Simulation summary

CsNaGa2Sb8 (space group Pmn21) by HSE06 -> computed smallest direct gap 0.81 eV